Computed values

formula; system; method; remark; thermochemical onset at 0 K [eV]
gas-phase dissociative ionization e⁻ + InH2(NMe3) → InH(NMe3) + H⁺ + 2 e⁻; -; CCSD(T)//ωB97X-D3(BJ); not checked against measurements; 15.25
appearance of O⁺ from gaseous TeO2Cl under electron impact (co-products: TeOCl + 2 e⁻); -; PBE0-D3(BJ)//ωB97X-D3(BJ); not checked against measurements; 16.14
EI fragmentation ZrCl2(NH2) + e⁻ → [NH2]⁺ + ZrCl2 + 2e⁻ (gas phase); -; CCSD(T)//ωB97X-D3(BJ); not checked against measurements; 15.73
the gas-phase ion-pair formation e⁻ + nPrNH2 → NH2CH2CH2⁺ (rearranged) + CH3⁻ + e⁻; parent molecule: propylamine; ωB97M-V//ωB97X-D3(BJ); not checked against measurements; 8.92
the gas-phase dissociative electron attachment e⁻ + MoO2Cl2(AsH3) → MoOCl2(AsH3) + O⁻; -; PBE0-D3(BJ)//ωB97X-D3(BJ); "not checked against measurements; a ground state's spin is unsure"; 4.06
gas-phase dissociative electron attachment e⁻ + SnMe(NMe2) → SnMe⁻ + NMe2; -; ωB97M-V//ωB97X-D3(BJ); not checked against measurements; 1.85
Sn(OH)3 + F⁻ channel of DEA to gaseous SnF(OH)3; -; CCSD(T)//ωB97X-D3(BJ); not checked against measurements; 1.59
gas-phase dissociative ionization e⁻ + GaMe(iBu) → GaMe⁺ + iBu + 2 e⁻; -; B2GP-PLYP-D3(BJ)//ωB97X-D3(BJ); not checked against measurements; 9.06
gas-phase dissociative electron attachment e⁻ + CH2NH2 → CH2=NH + H⁻; parent molecule: aminomethyl radical; PBE0-D3(BJ)//ωB97X-D3(BJ); not checked against measurements; 1.16
Cl-atom loss on electron ionization of gaseous HfClBr2 (products: HfBr2⁺ + Cl + 2 e⁻); -; ωB97M-V//ωB97X-D3(BJ); not checked against measurements; 12.62
dipolar dissociation (DD) channel e⁻ + OsO2Cl2 → Cl⁻ + [OsO2Cl]⁺ + e⁻ (gas phase); -; PBE0-D3(BJ)//ωB97X-D3(BJ); not checked against measurements; 8.95
Co(CO) + I⁻ channel of DEA to gaseous CoI(CO); -; r2SCAN-D4//ωB97X-D3(BJ); not checked against measurements; 0.46
fragmentation of gaseous BH2(CF3) into BH2 and CF3⁻ upon electron capture; -; CCSD(T)//ωB97X-D3(BJ); not checked against measurements; 2.65
the gas-phase dissociative electron attachment e⁻ + AsHPh → AsPh + H⁻; -; PBE0-D3(BJ)//ωB97X-D3(BJ); not checked against measurements; 2.25
the gas-phase dissociative ionization e⁻ + Al(O2CH)3 → Al(O2CH)2 + O2CH⁺ (rearranged) + 2 e⁻; -; PBE0-D3(BJ)//ωB97X-D3(BJ); not checked against measurements; 13.36
dipolar dissociation (DD) channel e⁻ + ICl3 → Cl⁻ + [ICl2]⁺ + e⁻ (gas phase); -; B2GP-PLYP-D3(BJ)//ωB97X-D3(BJ); not checked against measurements; 7.00